Simulation summary

crystal & space group & system & theory & remark & surface energy [J/m2] & measured \\
\hline
Sc$_2$Pt$_3$Si$_2$ (010) surface & Pbam & t$_{film}$ = 8.7 Å & PBE & - & 1.78 & - \\
PtPdSi$_2$ (010) surface & Pmn2$_1$ & t$_{film}$ = 16.7 Å & PBE & - & 1.60 & - \\
HgTe & F-43m & (110) surface, 9.2 Å film & r²SCAN & - & 0.14 & - \\
MgCdZn2S4 & P3m1 & (11-20) surface, 5.9 Å film & PBEsol & - & 0.48 & - \\
ordered In$_{0.5}$Ga$_{0.5}$P (11$\bar{2}$0) surface & P3m1 & t$_{film}$ = 8.1 Å & AM05 & doubtful: it includes the strain energy of another functional's geometry & 0.57 & - \\
LiGeSi (11$\bar{2}$0) surface & R3m & t$_{film}$ = 7.7 Å & PBE & - & 0.66 & - \\
HfMoN2 & P-6m2 & (11-20) surface, 9.1 Å film & MACE-MPA-0 (machine-learned potential) & - & 1.08 & - \\
MoGeSi & Cmcm & (001) surface, 4.6 Å film & PBE & - & 1.80 & - \\
Ca$_2$MgPtPd (100) surface & Imm2 & t$_{film}$ = 4.3 Å & PBE & - & 0.83 & - \\
WGeSi (110) surface & Cmcm & t$_{film}$ = 12.1 Å & MACE-MPA-0 (machine-learned potential) & - & 1.93 & - \\
NiAuSn$_2$ (10$\bar{1}$0) surface & P$\bar{3}$m1 & t$_{film}$ = 10.8 Å & rSCAN & doubtful: it includes the strain energy of another functional's geometry & 0.88 & - \\
ordered Sc$_{0.25}$In$_{0.25}$Al$_{0.5}$N (11$\bar{2}$0) surface & R$\bar{3}$m & t$_{film}$ = 6.2 Å & rev-vdW-DF2 & doubtful: it includes the strain energy of another functional's geometry & 2.22 & - \\
MgHg$_2$ (110) surface & I4/mmm & t$_{film}$ = 10.8 Å & PBE & doubtful: it includes the strain energy of another functional's geometry & 0.19 & - \\
NiAl (nickel monoaluminide) & P2$_1$3 & (001) surface, t$_{film}$ = 4.6 Å & PBE & - & 1.77 & - \\
rhombohedral antimony (0001) surface & - & t$_{film}$ = 7.4 Å & PBEsol+SOC & doubtful: it includes the strain energy of another functional's geometry & 0.27 & - \\
orthorhombic cadmium stannate (010) surface & - & t$_{film}$ = 9.9 Å & PBE & doubtful: it includes the strain energy of another functional's geometry & 1.04 & - \\
Ga$_{13}$C$_2$ (0001) surface & R$\bar{3}$m & t$_{film}$ = 11.9 Å & PBE+D3(BJ) & doubtful: it includes the strain energy of another functional's geometry & 1.26 & - \\
Pt$_5$NiSi$_3$ (010) surface & Amm2 & t$_{film}$ = 16.9 Å & PBE & doubtful: it includes the strain energy of another functional's geometry & 1.45 & - \\
CuSbS$_2$ (copper antimony disulfide) & Pnma & (100) surface, t$_{film}$ = 9.0 Å & PBE+D3(BJ) & doubtful: it includes the strain energy of another functional's geometry & 0.67 & - \\
ordered Sn$_{0.5}$Si$_{0.5}$C (11$\bar{2}$0) surface & P3m1 & t$_{film}$ = 6.7 Å & PBE & - & 1.60 & - \\
LaNiAlSb & Pmn21 & (100) surface, 8.5 Å film & SevenNet-l3i5 (machine-learned potential) & - & 0.73 & - \\
SnGeSb$_2$Te$_5$ (010) surface & Cm & t$_{film}$ = 6.2 Å & PET-MAD-S 1.6 (machine-learned potential) & - & 0.09 & - \\
ordered In$_{0.8}$Al$_{0.2}$P$_{0.6}$Sb$_{0.4}$ (010) surface & R3m & t$_{film}$ = 4.3 Å & r²SCAN+D4 & doubtful: it includes the strain energy of another functional's geometry & 0.55 & - \\
2H-aluminum nitride (10$\bar{1}$0) surface & - & t$_{film}$ = 10.8 Å & PBEsol & doubtful: it includes the strain energy of another functional's geometry & 2.25 & - \\
monoclinic titanium monoxide (100) surface & - & t$_{film}$ = 14.1 Å & PBEsol & - & 2.50 & - \\
osbornite (titanium nitride) & - & (001) surface, t$_{film}$ = 6.3 Å & WC & doubtful: it includes the strain energy of another functional's geometry & 1.48 & - \\
ordered Sc$_{0.75}$Al$_{0.25}$N (010) surface & C2/m & t$_{film}$ = 4.6 Å & r²SCAN & - & 3.09 & - \\
GeTe (germanium telluride) & P6$_3$/mmc & (10$\bar{1}$0) surface, t$_{film}$ = 14.7 Å & SevenNet-0 (machine-learned potential) & - & 0.21 & - \\
fcc palladium (001) surface & - & t$_{film}$ = 9.8 Å & PBEsol & doubtful: it includes the strain energy of another functional's geometry & 2.00 & Pd (fcc, Fm-3m): mean surface energy 2.1 J/m² \\
Li$_2$VAlO$_4$ (100) surface & Pmmn & t$_{film}$ = 10.1 Å & CHGNet 0.3.0 (machine-learned potential) & - & 0.40 & - \\
YAlSi (110) surface & Cmcm & t$_{film}$ = 14.9 Å & LDA & doubtful: it includes the strain energy of another functional's geometry & 1.72 & - \\
C40 CrSi2 & P6222 & (0001) surface, 6.3 Å film & r²SCAN & - & 2.01 & - \\